DFT results

Ba2BiO4 (#139) | r²SCAN | unsigned quadrupole coupling constant (QCC) of Bi 113 MHz | Bi NQR frequency ν_NQR (highest line) 18.8 MHz
Cu2ZnSiS4 (#31) | r²SCAN | unsigned quadrupole coupling constant (QCC) of Zn 4.37 MHz | Zn NQR frequency ν_NQR (highest line) 1.27 MHz | electric field gradient Vzz at Si 0.31 ×10²¹ V/m² | quadrupole asymmetry parameter for silicon 0.05
NaZnInCl4 (#11) | r2SCAN+rVV10 | unsigned quadrupole coupling constant (QCC) of Zn 3.35 MHz | Zn NQR frequency ν_NQR (highest line) 0.939 MHz | electric field gradient Vzz at In -2.99 ×10²¹ V/m² | quadrupole asymmetry parameter for indium 0.22 | unsigned quadrupole coupling constant (QCC) of In 55.9 MHz | In NQR frequency ν_NQR (highest line) 9.27 MHz
Ho2Ni2In (#65) | r²SCAN | unsigned quadrupole coupling constant (QCC) of In 242 MHz | In NQR frequency ν_NQR (highest line) 40.1 MHz
TiTaSnC (#187) | r²SCAN | unsigned quadrupole coupling constant (QCC) of Ta 684 MHz | Ta NQR frequency ν_NQR (highest line) 147 MHz | electric field gradient Vzz at C 0.16 ×10²¹ V/m² | quadrupole asymmetry parameter for carbon 0.00
ScZr (#63) | r²SCAN | unsigned quadrupole coupling constant (QCC) of Zr 24.4 MHz | Zr NQR frequency ν_NQR (highest line) 6.73 MHz
Sr2CuZn3Ge4 (#115) | r²SCAN | unsigned quadrupole coupling constant (QCC) of Cu 3.77 MHz | Cu NQR frequency ν_NQR (highest line) 1.88 MHz
HfZrAu2Ga2 (#187) | r²SCAN | unsigned quadrupole coupling constant (QCC) of Zr 27.8 MHz | Zr NQR frequency ν_NQR (highest line) 8.34 MHz | electric field gradient Vzz at Ga 7.60 ×10²¹ V/m² | quadrupole asymmetry parameter for gallium 0.00 | unsigned quadrupole coupling constant (QCC) of Ga 31.4 MHz | Ga NQR frequency ν_NQR (highest line) 15.7 MHz